First-principles data

vdW-DF-cx run on Sr3Zn6Al3SiGe2 [C2, No. 5] finished: near-Fermi-level density of states (DOS, window half-width ≈ 0.4 eV) = 0.229 states/eV per atom
DFT-PBEsol run on MgHg2S3 [Imm2] finished: reciprocal of the direction-averaged inverse hole effective mass = 0.203 m_0
DFT (LDA) run on Ca3HfZr2N6 [C2/m, No. 12], (100) surface, 7.0 Å slab (remark: doubtful: it includes the strain energy of another functional's geometry) finished: γ_surf = 1.24 J/m^2
DFT-r2SCAN run on Mg3BN3 [P63/mmc, No. 194], Mg-site Y (YMg) (3-fold site), 1 in every 24 substituted finished: cell length a = 3.595 Å, c-axis lattice parameter = 15.80 Å, avg. dopant–NN distance (3 neighbors) = 2.187 Å, volume change per atom = 2.113 %